{"compound": "PbSi5C6", "space_group": "Cm", "method": "PET-MAD-S 1.6 (machine-learned potential)", "formation energy [eV/atom]": 0.09}
{"compound": "tantalum ruthenium nitride TaRuN", "space_group": "P4/nmm", "method": "r²SCAN", "remark": "doubtful: it includes the strain energy of another functional's geometry", "formation energy [eV/atom]": -0.69}
{"compound": "yttrium aluminum gallium oxide Y2AlGaO6", "space_group": "R3", "method": "PBEsol", "formation energy [eV/atom]": -3.08}
{"compound": "Sn2PtS2Se4", "space_group": "Cm", "method": "PBE", "remark": "doubtful: it includes the strain energy of another functional's geometry", "formation energy [eV/atom]": -0.33}
{"compound": "Ru4GeSi", "space_group": "Pmn21", "method": "PBE", "remark": "doubtful: it includes the strain energy of another functional's geometry", "formation energy [eV/atom]": -0.17}
{"compound": "SnSi2HfO8", "space_group": "Pmmm", "method": "PBEsol", "formation energy [eV/atom]": -2.54}
{"compound": "Ga3P2N", "space_group": "Cmc21", "method": "revPBE+D3(BJ)", "remark": "doubtful: it includes the strain energy of another functional's geometry", "formation energy [eV/atom]": -0.37}
{"compound": "GeSb2Te4", "space_group": "R3m", "method": "rev-vdW-DF2", "formation energy [eV/atom]": -0.11, "measured": "GeSb2Te4 (phase not stated): formation enthalpy = -92 kJ/mol"}